{"formula": "cubic ScZrMo4", "sg": "F-43m", "case": "Ba as a dilute alloying solute", "xc": "r2SCAN meta-GGA", "remark": "it replaces Zr; with a chemical potential of -0.4 eV for the replaced atom", "solution energy referenced to the solute's elemental chemical potential [eV]": 4.14}
{"formula": "Ti5Si3", "sg": "P63/mcm", "case": "dilute Zn solute", "xc": "r2SCAN meta-GGA", "remark": "it replaces Si; with a chemical potential of -2.13 eV for the replaced atom", "solution energy referenced to the solute's elemental chemical potential [eV]": -0.30}
{"formula": "rhombohedral Sb8Te9", "sg": "R-3m", "case": "Zr as a dilute alloying solute", "xc": "r²SCAN+rVV10", "remark": "it replaces Sb; with a chemical potential of -0.02 eV for the replaced atom", "solution energy referenced to the solute's elemental chemical potential [eV]": -1.87}
{"formula": "orthorhombic BaNi2Ge2", "sg": "Pnma", "case": "Si as a dilute alloying solute", "xc": "r2SCAN meta-GGA", "remark": "it replaces Ge; with a chemical potential of -0.98 eV for the replaced atom", "solution energy referenced to the solute's elemental chemical potential [eV]": -1.13}